Compound & Functional & Solute retained in the grain interiors [at%] \\
\hline
Zr-doped Cu (0.1% Zr, grain size d = 200 nm, Σ5(310) GBs) & PBE segregation energy in McLean's isotherm & 0.043 \\
copper alloyed with 0.12% tantalum (Σ5(100) twist GBs, grain size d = 200 nm) & PBE segregation energy in McLean's isotherm & 0.084 \\